Computed values

| Formula | Symmetry | Case | Functional | Remark | Result |
|---|---|---|---|---|---|
| MgZnS2 | P1, triclinic | Cm order | HSE06 | - | theoretical VBM–CBM gap 3.9 eV |
| VGaO3 | R3c, rhombohedral | on the lattice of AlGaO3 | HSE06 | - | maximum spin magnetic moment on a single atom 1.862 Bohr magnetons |
| TaB12 | Fm-3m, cubic | - | HSE06 | doubtful: it includes the strain energy of another functional's geometry | formation enthalpy 0.0 eV per atom |
| Ti2FePt | P4/mmm, tetragonal | - | SevenNet-l3i5 (machine-learned potential) | doubtful: it relaxed to a cell whose proportions differ from the given one's by over 8% | Voigt–Reuss–Hill shear modulus 42.83 GPa; VRH-averaged elastic modulus E 118.1 GPa; elastic stiffness constant C11 209.4 GPa; elastic stiffness constant C12 146.1 GPa; elastic stiffness constant C13 137.3 GPa; elastic stiffness constant C33 195.8 GPa |